First-principles data

Q: What does CHGNet 0.3.0 (machine-learned potential) give for Ba2TaIrO6 (P4/mmm) (+3% biaxial strain in the (001) plane)?
A: The ΔE vs. the undeformed cell is 19.08 meV per atom and the mean in-plane normal stress in the tension-positive convention is 7.079 GPa.

Task: estimate the PBE+D3(BJ) result for 2H-tin disulfide (P-3m1) (+1% biaxial strain in the (0001) plane, other dimensions held).
Answer: ΔE vs. the undeformed cell 1.921 meV per atom and mean in-plane normal stress in the tension-positive convention 1.524 GPa

Task: estimate the PBEsol result for AuC2N2Na (R-3) (+1% biaxial strain in the (0001) plane).
Answer: ΔE vs. the undeformed cell 0.167 meV per atom and mean in-plane normal stress in the tension-positive convention 0.294 GPa

Task: estimate the PBE result for lanthanum yttrium oxide (P3m1) (+1.5% biaxial strain in the (10-10) plane).
Answer: ΔE vs. the undeformed cell 1.292 meV per atom and mean in-plane normal stress in the tension-positive convention 0.981 GPa